DFT results

Q: What does PBEsol give for CeFe6Ga6 [Immm, orthorhombic]?
A: The log10(T$_{K}$ in K) is 3.6, the Ce 4f⁰ weight in the Kondo model is 37 %, the depth of the cerium 4f level below the Fermi energy in the absence of hybridisation is 1.1 eV and the energy-averaged 4f-shell hybridization (−3 eV ≤ E − E$_{F}$ ≤ 0) is 160 meV.